Computed values

BaCuO2 (P3_121) by r²SCAN → a-axis length 5.695 Å, unit cell dimension c 6.934 Å
W5MoIr5Cu (Pm), Re substituting for W (site 5 of 5), 1 in 10 by r²SCAN → a-axis length 5.558 Å, b 4.427 Å, unit cell dimension c 7.284 Å, ⟨d⟩ from the doped site to its 12 NNs 2.725 Å, relative variation of the volume per atom -0.376 %